Relaxed structures from a DFT study of these cases:
- the reaction Zr(OH)3* + F* + H2O(g) → Zr(OH)4* + HF(g) at the added Zr atom (originally bonded to 6 F) on β-ZrF4(100) with one added ZrF4 unit
- the reaction Zr(OH)4* → Zr(OH)4(g) at the added Zr atom (originally bonded to 6 F) on β-ZrF4(100) with one added ZrF4 unit
- the reaction Zr* + 4 F* → ZrF4(g) at the added Zr atom (originally bonded to 6 F) on β-ZrF4(100) with one added ZrF4 unit
- the reaction Zr* + 4 F* + 4 H2O(g) → Zr(OH)4(g) + 4 HF(g) at the added Zr atom (originally bonded to 6 F) on β-ZrF4(100) with one added ZrF4 unit
- the etch reaction ZrF4(s) + 4 H2O(g) → Zr(OH)4(g) + 4 HF(g) of bulk ZrF4 (C2/c)
- the added Zr atom (originally bonded to 6 F) carrying 3 OH (the surface has 3 F fewer) on β-ZrF4(100) with one added ZrF4 unit
- the added Zr atom (originally bonded to 6 F) carrying 4 OH (the surface has 4 F fewer) on β-ZrF4(100) with one added ZrF4 unit

They can include metastable forms and reference structures, such as a clean host or a free molecule. Learned potentials proposed many of the starting structures, and made any amorphous part.

A slab (128 F, 4 H, 4 O and 33 Zr atoms), relaxed in r2SCAN+rVV10 with the first 54 atoms held:
169
Lattice="12.5928 0 0 3.1541 12.1914 0 0 0 35" pbc="T T F"
F 8.293 0.229 6.013
F 3.203 1.425 6
F 3.574 6.325 6.014
F 11.076 7.521 6
F 10.513 4.226 6.604
F 6.764 6.041 6.618
F 5.794 10.322 6.604
F 14.638 12.137 6.617
F 1.495 4.386 6.896
F 9.369 10.482 6.896
F 5.878 0.895 7.079
F 13.751 6.991 7.079
F 4.005 3.724 7.285
F 11.879 9.819 7.285
Zr 4.113 1.719 7.613
Zr 2.83 5.574 7.57
Zr 11.987 7.815 7.613
Zr 10.704 11.67 7.57
F 10.845 2.102 8.087
F 6.126 8.197 8.088
F 8.74 5.354 8.188
F 4.021 11.45 8.188
F 11.486 5.972 8.32
F 6.767 12.068 8.32
F 4.787 5.819 8.4
F 12.66 11.915 8.4
Zr 11.532 0.152 8.48
Zr 10.416 4.125 8.471
Zr 6.812 6.248 8.48
Zr 5.697 10.221 8.471
F 7.436 0.999 9.049
F 2.662 2.151 9
F 2.717 7.094 9.049
F 10.536 8.247 9.001
F 0.376 1.393 9.327
F 5.309 2.244 9.284
F 8.855 3.015 9.265
F 12.305 3.808 9.312
F 6.688 4.335 9.289
F 8.249 7.488 9.327
F 13.182 8.34 9.285
F 4.135 9.111 9.265
F 7.586 9.904 9.312
F 14.561 10.431 9.289
F 2.225 4.56 9.396
F 10.1 10.656 9.396
F 10.72 0.757 10.428
Zr 7.088 2.545 10.386
Zr 1.327 2.974 10.4
F 10.132 5.055 10.414
F 6.001 6.853 10.428
Zr 2.369 8.641 10.386
Zr 9.201 9.069 10.4
F 5.413 11.15 10.414
F 6.224 0.954 11.445
F 1.835 1.193 11.446
F 14.068 7.053 11.445
F 8.646 1.636 11.485
F 3.081 3.345 11.51
F 5.622 3.495 11.545
F 8.036 4.039 11.467
F 13.387 4.652 11.531
F 9.707 7.294 11.461
F 3.913 7.739 11.495
F 10.978 9.44 11.484
F 3.309 10.155 11.452
F 12.284 2.461 11.562
F 7.554 8.561 11.552
F 13.498 9.557 11.572
F 8.683 10.733 11.553
Zr 9.38 5.386 12.348
F 7.494 6.181 12.327
Zr 4.665 11.488 12.339
F 12.219 0.104 12.364
Zr 10.606 1.463 12.371
F 10.297 3.485 12.385
Zr 5.886 7.562 12.36
F 5.568 9.586 12.392
F 5.091 5.696 12.76
F 11.387 5.681 12.793
F 6.671 11.782 12.763
F 12.975 11.771 12.766
F 4.613 1.791 13.106
F 2.691 5.165 13.145
F 10.572 11.293 13.125
Zr 4.319 3.82 13.176
Zr 13.405 5.981 13.152
F 12.468 7.879 13.208
Zr 12.156 9.91 13.177
Zr 8.681 12.094 13.166
F 2.2 7.361 13.942
F 1.529 0.661 13.968
F 6.888 1.254 14.017
F 9.289 1.78 13.973
F 13.113 4.009 14.004
F 8.632 4.318 14.023
F 9.351 6.731 13.982
F 4.589 7.911 13.995
F 7.104 7.918 14.034
F 10.476 8.957 13.998
F 3.867 10.441 14.003
F 11.812 1.867 14.079
F 2.726 2.825 14.1
F 6.228 3.636 14.071
F 14.072 9.753 14.081
F 8.346 10.186 14.065
F 4.815 0.262 15.1
Zr 0.999 2.31 15.13
F 4.196 4.641 15.106
F 12.787 6.217 15.109
Zr 8.823 8.404 15.137
Zr 3.075 8.828 15.106
F 12.001 10.679 15.138
Zr 7.838 2.728 15.157
F 9.638 3.105 16.119
F 10.552 7.561 16.125
F 4.818 9.392 16.113
F 0.178 0.649 16.181
F 8.223 0.902 16.214
F 1.915 3.95 16.234
F 3.525 7.077 16.214
F 13.911 8.263 16.182
F 2.578 1.487 16.303
F 6.075 2.253 16.264
F 7.243 9.096 16.26
F 9.705 9.954 16.288
F 8.173 6.838 16.373
F 12.224 3.036 16.482
F 7.451 4.281 16.48
F 15.163 10.329 16.493
Zr 3.402 5.171 17.041
Zr 12.356 7.158 17.033
Zr 4.503 1.164 17.052
F 11.425 5.314 17.124
Zr 11.179 11.189 17.077
F 6.77 11.479 17.137
F 5.461 5.674 17.151
F 11.984 9.265 17.35
F 4.091 3.231 17.402
F 13.212 11.771 17.363
F 9.357 12.168 17.408
F 14.092 6.071 17.488
Zr 5.962 9.703 17.878
Zr 15.193 11.817 17.891
Zr 10.76 3.4 17.951
Zr 7.397 5.747 18.022
F 4.555 11.387 18.148
F 9.214 4.767 18.231
F 11.876 1.539 18.476
F 4.263 8.892 18.494
F 8.02 9.617 18.498
F 9.409 2.191 18.576
O 6.404 7.6 18.632
F 4.314 1.102 18.923
F 3.577 5.415 18.905
F 11.914 7.17 18.882
H 5.494 7.393 18.909
F 11.156 11.13 18.97
O 8.67 6.926 19.329
F 6.663 4.676 19.389
F 11.569 4.037 19.539
H 9.584 6.641 19.458
F 14.834 11.039 19.569
O 6.203 9.977 19.977
Zr 7.835 8.587 20.316
H 5.404 9.929 20.514
H 10.142 9.966 20.9
O 9.381 9.402 21.064
F 6.817 7.811 21.735

A molecule (4 H, 4 O and 1 Zr atoms), relaxed in r2SCAN+rVV10:
9
pbc="F F F"
Zr -0.007 0.004 0
O -1.353 -1.394 -0.018
H -2.009 -1.934 0.416
O 1.753 -0.799 -0.158
H 2.554 -0.964 -0.649
O -0.31 1.22 -1.482
H -0.841 1.527 -2.213
O -0.117 0.995 1.668
H 0.33 1.345 2.436
